{"compound": "WKCl6", "space_group": "C2/c, no. 15", "method": "r2SCAN+U+rVV10", "mean Bader charge (K) [e]": 0.90, "mean Bader charge (W) [e]": 2.38, "mean Bader charge (Cl) [e]": -0.55}
{"compound": "Bi3Te2Se2", "space_group": "C2/m, no. 12", "method": "r2SCAN+rVV10", "energy of formation [eV/atom]": -0.21}
{"compound": "C14 Laves phase KAu2", "space_group": "P63/mmc", "method": "r²SCAN", "states at the Fermi level per eV per atom of its element (Au 5d)": 0.056}
{"compound": "Y2Au6Al3", "space_group": "R-3c", "method": "r²SCAN", "mean Bader basin volume (Y) [Å³]": 15.9, "mean Bader basin volume (Au) [Å³]": 26.0, "mean Bader basin volume (Al) [Å³]": 7.7}